First-principles data

Within HSE06, O-vacancy defect near the interface of an amorphous SiO2 film on amorphous InGaZnO4 (a-InGaZnO4 side, 5.4 Å from interface 1, local coordination 2 Ga + 1 In + 1 Zn) (remark: one site in one model) is found to have a net spin polarization N↑ − N↓ in charge state +2 of 0.00 Bohr magnetons and a shortest Ga-Ga distance across the vacancy in charge state +2 of 3.38 angstrom.
a Si dangling bond (backed by two O and one Si) with added H near the interface of SiO2 on Si(110) (at a depth of 1.4 Å in amorphous SiO2 from interface 1) was studied in HSE06 (remark: one site in one model), where its net spin polarization N↑ − N↓ in charge state 0 equals 0.00 Bohr magnetons.
Within HSE06, interstitial H near the interface of pseudomorphic Al0.25Ga0.75N on GaN(0001) (0.1 Å into the Al0.25Ga0.75N from interface 2, the N face, (000-1), of GaN against Al0.25Ga0.75N, bonded to 1 Ga + 1 N at charge +1, bonded to 1 Al + 2 Ga at charge -1) (remark: one site in one model) is found to have a net spin polarization N↑ − N↓ in charge state -1 of 0.00 Bohr magnetons, a nearest-neighbor distance of the H atom, to Al, charge state -1 of 1.764 angstrom and an intrinsic atomic orbital (IAO) partial charge of H in charge state -1 of -0.27 e.
an interstitial H atom close to the interface between Al2O3 and 4H-SiC(0001) (3.7 Å into the amorphous Al2O3 from interface 1, the Si face, (0001), of 4H-SiC against Al2O3, bonded to 1 O at charge +1, bonded to 2 Al at charge -1) was studied in HSE06 (remark: one site in one model), where its net spin polarization N↑ − N↓ in charge state 0 equals 1 Bohr magnetons, its intrinsic atomic orbital (IAO) partial charge of H in charge state 0 equals 0.09 e and its peak single-atom spin from Hirshfeld population analysis, on H, in the 0 charge state equals 0.61 Bohr magnetons.
Within HSE06, a Si dangling bond (backed by three C) near the interface of SiO2 on 4H-SiC(11-20) (0.8 Å into the 4H-SiC from interface 2) (remark: one site in one model) is found to have a net spin polarization N↑ − N↓ in charge state -1 of 0.00 Bohr magnetons, a nearest-neighbor distance of the Si atom, to C, charge state -1 of 1.931 angstrom and an intrinsic atomic orbital (IAO) partial charge of Si in charge state -1 of 0.31 e.
N on S's site in free-standing monolayer MoS2 (2H) under 2% biaxial tension was studied in HSE06 (remark: such sites, shapes and spins missed their lab check), where its overall spin moment when the charge is -1 equals 0.0 Bohr magnetons, its N–Mo bond length to the nearest neighbor (q = -1) equals 2.01 angstrom and its Bader (QTAIM) charge of the N atom, q = -1 equals -1.18 e.
interstitial H atom in the vicinity of the a-HfO2/a-In2O3 interface (5.4 Å from interface 2 in a-HfO2, bonded to 1 O for q = +1 and to 2 Hf for q = -1) was studied in HSE06 (remark: one site in one model), where its net spin polarization N↑ − N↓ in charge state 0 equals 1 Bohr magnetons, its nearest-neighbor distance of the H atom, to Hf, charge state 0 equals 2.357 angstrom, its intrinsic atomic orbital (IAO) partial charge of H in charge state 0 equals 0.04 e and its peak single-atom spin from Hirshfeld population analysis, on H, in the 0 charge state equals 0.38 Bohr magnetons.
V_O–H complex near the a-Al2O3/a-InGaZn4O7 interface (at a depth of 0.1 Å in amorphous Al2O3 from interface 1) was studied in HSE06 (remark: one site in one model), where its net spin polarization N↑ − N↓ in charge state +1 equals 0.00 Bohr magnetons, its nearest-neighbor distance of the H atom, to Zn, charge state +1 equals 1.765 angstrom and its intrinsic atomic orbital (IAO) partial charge of H in charge state +1 equals -0.40 e.
one In interstitial in hydrogenated amorphous silicon carbide, a-SiC:H, at 42% H (charge: 0, configurational average over supercells) was studied in r2SCAN (remark: the glass is a bond-switching model; charge or spin leaves the guest in some cells), where its transition-state total magnetic moment for migration equals 1 Bohr magnetons, its nearest-neighbor distance of In at the transition state of migration equals 2.10 angstrom and its strain energy of the glass at the transition state of migration equals 3.79 eV.
Within HSE06, Al on Ga's site with added F near the interface of amorphous Al2O3 on amorphous InGaZnO4 (6.3 Å into the amorphous InGaZnO4 from interface 1) (remark: one site in one model) is found to have a net spin polarization N↑ − N↓ in charge state -1 of 0.00 Bohr magnetons.
Within HSE06, V_Sn defect in a suspended 1T-SnSe2 monolayer (remark: the same atoms are lower as another defect; such sites, shapes and spins missed their lab check) is found to have an overall spin moment when the charge is +2 of 0.0 Bohr magnetons, an overall spin moment when the charge is +1 of 1 Bohr magnetons, an overall spin moment when the charge is 0 of 0.0 Bohr magnetons, an overall spin moment when the charge is -1 of 1 Bohr magnetons and an overall spin moment when the charge is -2 of 0.0 Bohr magnetons.
interstitial H near SiO2 on polar GaN faces (z = 2.2 Å into the GaN from interface 2, GaN N face (000-1) against SiO2, coordination 1 N (q = +1) and 3 Ga (q = -1)) was studied in HSE06 (remark: one site in one model), where its net spin polarization N↑ − N↓ in charge state +1 equals 0.00 Bohr magnetons, its nearest-neighbor distance of the H atom, to N, charge state +1 equals 1.011 angstrom and its intrinsic atomic orbital (IAO) partial charge of H in charge state +1 equals 0.25 e.